R-type MoS$_{2}$ homobilayer with AbA BcB stacking, compressed along the stacking direction at 0.5 GPa, stacking written bottom first, anions in caps
functional: rev-vdW-DF2
remark: not checked against measurements
potential step ΔV (upper minus lower vacuum): -70.8 mV
interlayer shear frequency ω$_{S}$ in the rigid-layer model: 24.7 1/cm
interlayer breathing mode of rigid layers: 40.8 1/cm
ΔE$_{VB}$ at K (two highest valence bands): 77 meV
site-averaged interlayer electrostatic potential difference φ$_{upper}$ − φ$_{lower}$: -68.8 mV

α-cristobalite SiO2(101) with 4.9 single silanols per nm², etch step (*O)2SiF2 + HF(g) → (*O)SiF3 + *OH (HF breaking the Si-O back bond, with a neighbouring group of the surface as the proton's relay; once the site has reacted with 1 HF), 1.63 nm² cell
functional: RPBE//r²SCAN+rVV10
remark: not checked against measurements
adsorption energy of the unreacted molecule (negative = exothermic): -0.25 eV
energy of the product relative to the separated reactants: -0.30 eV

uncovered Ru(0001) compared with a SiOCH surrogate, methylated amorphous SiO$_{2}$ carrying 2.8 Si-bound CH$_{3}$ and 1.4 OH per nm², initial uptake of tricarbonyl(trimethylenemethane)ruthenium after the inhibitor 1,2,4-triazole (100 Pa; a layer with a one-molecule gap in each cell wherever it stays), precursor supplied at 10 Pa
functional: transition-state theory on rev-vdW-DF2//r²SCAN+rVV10 (no better than guessing on published processes)
remark: this method missed its lab check on sticking probabilities; first steps on ideal surfaces, not a film's selectivity; one patch of a glass that a learned potential made; the limits are for a further step that takes 1 s or no time; the slab may have a lower form; this approach missed its lab check on selectivity; uptake on Ru(0001) is rough; uptake on SiOCH may be too low
lower bound on log10 of the ratio of uptake rates, Ru(0001) to SiOCH, at 250 °C: 9.7
lower bound on log10 of the ratio of uptake rates, Ru(0001) to SiOCH, at 350 °C: 8.5
upper bound on log10 of the uptake-rate ratio, Ru(0001) to SiOCH, at 250 °C: 12.1
upper bound on log10 of the uptake-rate ratio, Ru(0001) to SiOCH, at 350 °C: 12.7

surface reaction CH$_{3}$C(C)CHC(CH$_{2}$)CH$_{2}$* + O* ⟶ CH$_{3}$C(C)CC(CH$_{2}$)CH$_{2}$* + OH* on the Ru(10$\bar{1}$5) slab
functional: rev-vdW-DF2
remark: this method missed its lab check
activation energy relative to the separately adsorbed reactants: 1.56 eV